We ran HSE06 on r²SCAN geometries on a Zn atom (bonded to 4 O; 3.15 Å from the defect) at an O vacancy holding two H (charge 0; as two H on metals; the missing O was bonded to 2 In and 2 Zn; nearest metals Zn at 1.9 Å, Zn at 2.3 Å, In at 2.4 Å, In at 2.6 Å and Zn at 2.7 Å) in amorphous indium zinc oxide with an atomic In:Zn ratio of 1:3 (remark: such values missed their lab check; a learned potential made the glass; includes a lasting rearrangement of the glass) and found that its ⁶⁷Zn NMR quadrupolar coupling parameter C_Q is 20.8 MHz. When an O atom (bonded to 1 In, 1 Ga and 1 Zn at 1.85 to 2.13 Å) in a-In–Ga–Zn–O with cation ratio In:Ga:Zn = 1:1:2 (defect-free, melt-quenched sample 3) is calculated with HSE06 on r²SCAN geometries (remark: such values missed their lab check; a learned potential made the glass), the oxygen-17 quadrupolar coupling C_Q is 4.54 MHz. When a Ga atom (bonded to 5 O; 3.74 Å from the defect) at interstitial H (charge -1; as H on metal; nearest metals Ga at 1.6 Å, Ga at 2.0 Å, Ga at 2.8 Å, In at 3.2 Å and In at 3.2 Å) in amorphous In-Ga oxide (In:Ga = 1:1) is calculated with LAK on r²SCAN geometries (remark: such values missed their lab check; a learned potential made the glass; usually not the lowest form at this charge), the ⁷¹Ga QCC (C_Q) is 19.1 MHz. We ran GGA-PBEsol on Al-La divacancy in Al<sub>2</sub>La (space group Fd-3m) (remark: not checked against measurements) and found that its pairing energy (Al vacancy and La vacancy, positive = bound) is 0.23 eV. When Si substituting for Al in zinc blende AlAs (using elemental reference phases for the atomic chemical potentials) is calculated with r²SCAN with HSE06 band edges (remark: not checked against measurements), the formation energy with the Fermi level at midgap is 1.32 eV and the q minimizing the formation energy E<sub>f</sub>(q) at E<sub>F</sub> = E<sub>g</sub>/2 above the VBM is 1 e. When the gas-phase dissociative electron attachment e⁻ + Ta(O)Me2 → TaMe2 + O⁻ is calculated with PBE0-D3(BJ)//ωB97X-D3(BJ) (remark: not checked against measurements), the 0 K thermochemical threshold energy is 6.83 eV. We ran ωB97X-D3(BJ) on gaseous c-C3F6⁺ (doublet, rearranged, cation of: hexafluorocyclopropane) and found that its ZPVE is 0.907 eV. We ran ωB97M-V//ωB97X-D3(BJ) on the gas-phase dissociative electron attachment e⁻ + SnF4 → SnF3⁻ + F (remark: not checked against measurements) and found that its 0 K thermochemical threshold energy is 0.37 eV.